| compound | symmetry | case | method | remark | result |
|---|---|---|---|---|---|
| NbPtGe | P-6m2 | (11-20) surface, 10.8 Å film | DFT (LDA) | doubtful: it includes the strain energy of another functional's geometry | specific surface energy 1.90 J/m2 |
| Mg2Cd3HgTe6 | P-4m2 | Be substituting for Mg, 1 in 8 | DFT (r2SCAN) | - | substitutional energy 1.53 eV |
| (111) L12 USn$_3$ surface | - | 5.2 Å slab | HLE17 | not the ground state; doubtful | magnetization M 0.96 μB per atom |
| (010) Ba$_2$Ir$_2$BGe$_2$ surface | C2/m, #12 | 4.3 Å slab | r2SCAN+SOC | - | vacuum work function 3.62 eV |
| Nb$_2$Si$_3$C$_5$ | P3m1, #156 | neutral V$_{\mathrm{C}}$ center (site 1 of 5), 40-atom supercell, elemental reference states | DFT (r2SCAN) | - | energy of formation 2.38 eV |
| NaTlS$_3$ | Cm, #8 | - | DFT (r2SCAN) | - | unit-cell edge length a 8.668 Å; cell parameter along the b axis 7.080 Å; lattice constant c 4.518 Å |
| (010) Ti$_2$TaMo$_6$ surface | C2/m, #12 | 13.2 Å slab | hybrid DFT (HSE06) | doubtful: it includes the strain energy of another functional's geometry | specific surface energy 3.08 J/m2 |
| Ta2Te3 | P21/m | - | r2SCAN+D3(BJ)+SOC | - | calculated electronic band gap 0.00 eV |
| RuPdPtO6 | P312 | - | rVV10 | - | magnetization M 0.22 μB per atom |
| LaZr$_2$Ga$_2$ | I4/mmm, #139 | neutral Ga$_{\mathrm{La}}$ center, calculated in a cell of 25 atoms | DFT-PBEsol | - | average DOS within approximately ±0.4 eV of the Fermi level 1.087 states/eV per atom |
| Hf3PTe3 | P21/m | (010) surface, 9.6 Å film | DFT (r2SCAN) | - | vacuum work function 4.21 eV |
| (100) Ga$_3$N$_2$P surface | Imm2, #44 | 10.2 Å slab | hybrid DFT (HSE06) | - | electron affinity χ 3.55 eV |